Simulation summary

YAuSi2 (space group P21/m) was studied in r2SCAN, where its Au-site V_zz equals -16.8 ×10²¹ V/m², its EFG asymmetry parameter η at the Au site equals 0.82, its abs(C_Q) for Au equals 222 MHz and its highest-frequency Au NQR line equals 123 MHz.
Within r2SCAN, Ca₃Ni₆Ge₂ (space group Im-3m) is found to have a total magnetic moment per atom of 0.00 μ_B/atom.